rev-vdW-DF2 run on Si(100)-(2×1), with one OH and one H on each dimer, and every OH on the same side of the row, band of the Si-O stretch of OH bonded to Si (one mode per cell) at the reacting site before the step O-H* + SiMe3(NMe2) → O-SiMe3* + HNMe2, 1.2 nm² cell (remark: not checked against measurements) finished: infrared band strength per cell for out-of-plane polarisation = 56 km/mol